At the r²SCAN level, an In atom (bonded to 4 O and 1 H; to 4 O without the defect; 1.92 Å from the defect) at interstitial H (charge -1; as H on metal; nearest metals In at 1.8 Å, In at 1.9 Å, Zn at 2.6 Å, Ga at 2.8 Å and In at 3.4 Å) in InGaZnO4 in a low-density amorphous state at 5.24 g/cm³ (remark: not checked against measurements; a learned potential made the glass; usually not the lowest form at this charge; includes a lasting rearrangement of the glass; without the cell's charged background, about 0.2 eV higher per unit of positive charge; with the core hole its sign may differ) shows an In 1s binding energy shift without final-state effects, relative to the In average in the defect-free film of 0.18 eV and a defect-induced initial-state shift in the In 1s binding energy of the same atom of 0.20 eV.